Computed values

formula, symmetry, case, functional, remark, result, experiment
trigonal Sc2Ge2O5, P-3m1, -, evGW@r²SCAN, -, calculated E_g (direct) 1.750 eV; median ħω of optical transitions 6.046 eV, -
mu-Nb6Fe7, -, -, SevenNet-0 (machine-learned potential), -, volume per atom 14.2 A^3/atom, -
tetragonal CuGa2AsSe2, I-4m2, -, r²SCAN, -, photon energy at which the absorption coefficient reaches 10 μm⁻¹ 1.618 eV; reflectance at 589 nm 29.32 %; refractive index at a wavelength of 589 nm 3.224; optical constant k at λ = 589 nm 0.635; refractive index at a wavelength of 193 nm 2.006; optical constant k at λ = 193 nm 2.411, -
monoclinic TiW2NiSi4, Pm, -, PBEsol, without LO-TO splitting, highest phonon wavenumber at q = 0 (without LO–TO splitting) 452 1/cm, -
trigonal V2CoNi2Si4, P3m1, -, MGGAC, -, D(E) averaged from about 0.2 eV below to about 0.2 eV above E_F 0.422 states/eV per atom; electron spin polarization in an energy window around E_F 39.78 %; highest spin magnetic moment among all atomic sites 0.863 μ_B, -
Sr4Pd3Au5Sn2Ge6, Fmm2, -, PBEsol, -, volume per atom 21.2 A^3/atom, -
trigonal ordered GaTe0.5Se0.5, P-3m1, under 4 GPa, HSE06+D3, -, volume per atom 24.8 A^3/atom, -
tetragonal Cu2ZnGeTe4, I-42m, [001]–[100] shear strain: +3.38%, PBEsol, -, E_strained − E_unstrained 3.249 meV/atom; τ 1.128 GPa, -
monoclinic Ca2RuAu3O6, C2/m, -, r²SCAN, -, mass density 7.999 g/cm3; mean distance to the closest neighbouring atom 2.046 Å; unit-cell parameter a 5.822 Å; lattice parameter b 10.15 Å; β (conventional cell) 108.4 degrees, -
gamma-titanium aluminide, P4/mmm, "uniaxially strained by +2.25% along [110], zero transverse strain", PBEsol, -, D(E) averaged from about 0.2 eV below to about 0.2 eV above E_F 0.941 states/eV per atom; average v_F 3.566 10⁵ m/s; E_strained − E_unstrained 4.053 meV/atom; uniaxial stress (tension positive) 3.974 GPa, -
rhombohedral scandium oxide, R-3c, -, HSE06, -, calculated E_g (direct) 6.215 eV, Sc2O3 (Ia-3): band gap = 5.7 eV
rhombohedral Zr2OsCo, R-3m, under biaxial strain of +1.5% in the (110) plane, HISS, not the ground state, calculated energy band gap 0.00 eV, -
trigonal NaLiSc2S4, P3m1, under 8 GPa, HSE06, -, volume per atom 17.2 A^3/atom, -
orthorhombic Cs2SrClI3, Immm, -, PET-OMat-S (machine-learned potential), -, isotropic shear modulus μ (Hill approximation) 4.73 GPa; Hill Young's modulus E_H 12.42 GPa; ν_H 0.314; longitudinal acoustic velocity (polycrystalline average) 2.233 km/s; transverse elastic wave velocity in the polycrystal 1.164 km/s; θ_D from elastic constants 103.7 K, -
orthorhombic MnFe, Cmmm, -, PBEsol+DMFT, -, largest long-lived d-shell local moment in the paramagnetic state 0.775 μ_B; largest instantaneous d-shell magnetic moment 2.198 μ_B; quasiparticle mass enhancement 1.946, -
C4H5N3Se, P-1, -, LAK, -, calculated E_g (direct) 3.842 eV, -
orthorhombic Fe2CoNiB4, Amm2, -, MGGAC, -, magnetic moment per atom 0.44 μB/atom, -
monoclinic C22H14N2, P21/c, under 1 GPa, HSE06+D3(BJ), -, calculated E_g (direct) 2.797 eV, -
hexagonal VNiSi, P-62m, -, AM05, not the ground state, magnetic moment per atom 0.10 μB/atom, -
orthorhombic Ca2Pt2Li, Immm, -, HISS+SOC, -, D(E) averaged from about 0.2 eV below to about 0.2 eV above E_F 0.272 states/eV per atom, -
tetragonal MgCdZn2O4, I-42m, -, HSE06, -, m_e* 0.26 mₑ, -
cubic Pd3Ge, Fm-3m, -, LDA, -, volume per atom 14.2 A^3/atom, -
trigonal W2Mo2CrN5, P3m1, under 10 GPa, PBEsol, -, volume per atom 9.4 A^3/atom, -
tetragonal Zr3Au2In, P4/mmm, "uniaxially strained by +2% along [001], zero transverse strain", r²SCAN, -, mean distance to the closest neighbouring atom 3.019 Å; smallest first-neighbour distance of gold 2.990 Å; first-shell Au bond distance (max.) 3.142 Å, -
cubic ScNiZnAl, F-43m, -, MACE-MPA-0 (machine-learned potential), -, incompressibility 106 GPa, -
CsMgIrCl6, P312, -, PBEsol, -, volume per atom 29.4 A^3/atom, -
tetragonal SrNi2GaAl, I-4m2, -, PBEsol, -, D(E) averaged from about 0.2 eV below to about 0.2 eV above E_F 0.637 states/eV per atom; isotropic shear modulus μ (Hill approximation) 33.54 GPa; Hill Young's modulus E_H 89.05 GPa; C11 126.8 GPa; C12 54.38 GPa; C13 72.02 GPa, -
hexagonal SrNiO3, P63/mmc, -, PBEsol, -, directional harmonic mean hole mass ⟨1/m_h*⟩⁻¹ 3.222 mₑ, -
hexagonal FeN3O3Br, P63mc, -, HSE06+D3, -, volume per atom 18.4 A^3/atom, -
orthorhombic MgPbS2, Pmc21, -, HSE06, -, mass density 4.358 g/cm3; mean distance to the closest neighbouring atom 2.511 Å; unit-cell parameter a 4.106 Å; lattice parameter b 8.901 Å; cell parameter along the c axis 6.165 Å; mean distance between the lead site and the 4 closest atoms 2.916 Å, -
monoclinic SrSn2NiF8, P2/m, -, HISS, -, m_e* 0.68 mₑ, -
orthorhombic Ca2Co3NiSi4, C222, using the Yb2Co3NiSi4 cell parameters, HSE06, -, calculated energy band gap 0.00 eV, -